When the band of the O-H stretch of OH bonded to Hf (the 3rd highest in wavenumber of 3 such; one mode per cell) at the reacting site after the step O-HfCl(OH)2* + H2O → O-Hf(OH)3* + HCl (earlier: HfCl4 binds at O-H and loses Cl as HCl, then H2O replaces the grafted group's Cl with OH, releasing HCl (twice)) on low-cristobalite SiO₂(101) (single-silanol coverage: 4.9 nm⁻²) (1.6 nm² cell) is calculated with rev-vdW-DF2 (remark: such values missed their lab check in r2SCAN+rVV10; the product may have lower forms), the harmonic vibrational frequency is 3683 cm⁻¹.